Computed values

amorphous Si3N4 with 4.3 NH2 and 4.3 NH per nm², (1,3-cyclohexadiene)(p-cymene)ruthenium adsorbed, 1.16 nm² cell
functional: rev-vdW-DF2//r2SCAN+rVV10
remark: not checked against measurements; one patch of a glass that a learned potential made; the slab has a lower form
energy change on adsorption of the intact molecule (negative if bound): -0.89 eV

C substituting for Si at the (110) twin boundary in MnP-type NiSi, one solute atom per 0.68 nm²
functional: DFT (PBEsol)
remark: not checked against measurements; the fracture surfaces are metastable
effect of solute on work of separation, per solute atom, Rice-Wang (positive = cohesion-enhancing, negative = embrittling), ground-state solute site on either fracture surface: -1.22 eV

HfO$_{2}$ (amorphous) contacted on both sides by TiN(001), mean line of the regular Ti atoms inside the electrode in a stack
functional: LAK ΔSCF on r2SCAN geometries
remark: one small model of the interface; the stack has a lower, rebuilt form
XPS binding energy of Ti 2p3/2 with respect to the Fermi level, calibrated to a single experimental line: 455.05 eV

isolated Ga⁰–Sr⁰ atom pair, lowest potential curve found, separated-atom asymptote set to zero
functional: scalar-relativistic r2SCAN
remark: not checked against measurements
two-body interaction energy at 1.2 Å separation: 62.02 eV
two-body interaction energy at 1.3 Å separation: 42.18 eV
two-body interaction energy at 1.4 Å separation: 28.96 eV
two-body interaction energy at 1.5 Å separation: 20.10 eV
two-body interaction energy at 1.6 Å separation: 14.11 eV
two-body interaction energy at 1.8 Å separation: 7.047 eV

amorphous Ta2O5 with 4.7 OH per nm², reaction O-H* + HfCl4 → O-HfCl3* + HCl at a full inhibitor layer of butanethiol (bound by BuSH + OH* → C4H9S* + H2O; 3.1 per nm²), less one molecule per cell,, 1.27 nm² cell
functional: r2SCAN+rVV10
remark: not checked against measurements; one patch of a glass that a learned potential made; the separated products may be too high; the slab has a lower form
reaction energy from the separated reactants to the separated products: -0.70 eV

N dopant at the O site of amorphous Ga-Zn-O with cation ratio Ga:Zn = 1:5, site-averaged (n = 5), defect anion environment 1 Ga + 3 Zn, E$_{F}$ at the conduction band minimum, reference states ½N$_{2}$ and ½O$_{2}$
functional: HSE06 hybrid DFT
remark: a learned potential made the glass; not checked against measurements, and a related check on crystals missed
formation energy in charge state -1: 3.76 eV

clean TiN(100)
functional: RPBE ΔSCF on r2SCAN+rVV10 geometries
remark: its lab check passed, but had no case like this; its calibration, in a metal, may not carry over
BE(Ti 2p3/2, bulk interior) rel. to E$_{F}$, calibrated to one expt. line: 454.75 eV

indium gallium oxide (amorphous, 1 In per 1 Ga), O atom (bonded to 2 In and 2 Ga at 1.89 to 2.51 Å), no defects, quench #2
functional: LAK on r2SCAN geometries
remark: such values missed their lab check; a learned potential made the glass
C_Q (e²qQ/h) of ¹⁷O: -2.99 MHz